beta-silicon nitride (P6$_{3}$/m), complex of P on the Si site and a H interstitial, charge +1, spin 1/2, about C1 symmetry, nucleus: N with 3 Si at 1.73 to 1.75 Å, 2.41 Å from the atom with the most spin / HSE06 (remark: this charge is never the stable one) / isotropic ¹⁴N hyperfine coupling a 5.63 MHz / axial ¹⁴N hyperfine coupling b (A∥ = a + 2b) 2.84 MHz / quadrupole coupling eQVzz/h of ¹⁴N -2.35 MHz / field-gradient asymmetry η 0.05 / net spin on the atom (in its Voronoi cell) 0.045 electrons / net s spin on the atom (in its PAW sphere) 0.003 electrons